[DFT (r2SCAN)] Ba3Pt2Zn9 in Immm: barium 5p occupation number per atom = 6.0, barycentre of the filled part of the Ba 5p band referenced to the Fermi energy = -13.97 eV, platinum 5d occupation number per atom = 9.4, barycentre of the filled part of the Pt 5d band referenced to the Fermi energy = -3.02 eV, zinc 3d occupation number per atom = 10, barycentre of the filled part of the Zn 3d band referenced to the Fermi energy = -7.45 eV
[DFT (r2SCAN)] Ge2Mg4PtRh in P-6m2: ε2 at 3 eV excluding the intraband (Drude) term = 10, ε2 at 5 eV excluding the intraband (Drude) term = 8.4
[r2SCAN shifted to the HSE06 gap] BaF6Ru in R-3m: refractive index extrapolated to infinite wavelength = 1.65, ion-clamped dielectric constant = 2.73, refractive index at a wavelength of 589 nm = 1.68, birefringence Δn at long wavelengths = 0.037, 589 nm birefringence = 0.043, direct absorption edge (α = 1 μm⁻¹) = 2.56 eV
[DFT (r2SCAN)] AuScZnZr in Pmm2: shortest Sc–Au bond length = 2.81 Å, shortest Sc–Zn bond length = 2.85 Å, shortest Zr–Zn bond length = 2.90 Å
[DFT (r2SCAN)] Al12La in I4/mmm (remark: metallic, and in good metals electrons carry most of the heat): B/G ratio = 2.35, longitudinal acoustic velocity = 6.26 km/s, shear-wave speed cs = 3.26 km/s, average speed of sound = 3.65 km/s, T_Debye = 417 K, minimum phonon thermal conductivity = 1.0 W/(m K)
[DFT (r2SCAN)] RhPtAu2 in P4mm (remark: metallic, and in good metals electrons carry most of the heat): B/G ratio = 3.83, longitudinal acoustic velocity = 3.81 km/s, shear-wave speed cs = 1.68 km/s, average speed of sound = 1.89 km/s, T_Debye = 223 K, minimum phonon thermal conductivity = 0.63 W/(m K)
[DFT (r2SCAN)] AgF5Rh in C2/c: EFG tensor eigenvalue Vzz for Ag = 1.32 ×10²¹ V/m², EFG asymmetry parameter η at the Ag site = 0.70, EFG tensor eigenvalue Vzz for Rh = -8.92 ×10²¹ V/m², EFG asymmetry parameter η at the Rh site = 0.59
[DFT (r2SCAN)] MgPdSr in Pnma: magnitude of e²qQ/h at the Mg site = 0.370 MHz, highest-frequency Mg NQR line = 0.109 MHz, EFG tensor eigenvalue Vzz for Pd = -5.42 ×10²¹ V/m², EFG asymmetry parameter η at the Pd site = 0.58, magnitude of e²qQ/h at the Pd site = 86.6 MHz, highest-frequency Pd NQR line = 24.5 MHz
[DFT (r2SCAN)] S2Se2V3 in C2/m: average volume per atom = 18.2 A^3/atom
[DFT (r2SCAN)] Ge2Mg6Sr in P4/mmm: E_f = -0.28 eV/atom
[DFT (r2SCAN)] AlCr6Ge in Pm-3: chromium 3d occupation number per atom = 5.1, barycentre of the filled part of the Cr 3d band referenced to the Fermi energy = -2.27 eV, aluminum 3p occupation number per atom = 2.5, barycentre of the filled part of the Al 3p band referenced to the Fermi energy = -3.22 eV, germanium 4s occupation number per atom = 1.3, barycentre of the filled part of the Ge 4s band referenced to the Fermi energy = -10.01 eV
[DFT (r2SCAN)] Al2CSc6 in Fm-3m: average volume per atom = 19.9 A^3/atom